According to PBE, neutral Mg on the Zn site in CdMgZn₂Se₂Te₂ in No. 35 (32-atom cell) has an average outward relaxation of the first-neighbor shell around the defect of 0.090 Å and a maximum change in position of a host atom of 0.105 Å.

According to PBE, ordered BaSi₁.₅Ge₀.₅ in No. 44 (remark: doubtful: it includes the strain energy of another functional's geometry) has an E_f of -0.33 eV/atom.

According to PBE, a sheet of MoTe2 in P21/m (1 layer) (remark: doubtful) has an electronic density of states near the Fermi level (within about 0.2 eV) of 0.250 states/eV per atom.

According to revPBE, Ag3Pb3AuSb in Pmm2 has an electronic density of states near the Fermi level (within about 0.4 eV) of 0.348 states/eV per atom.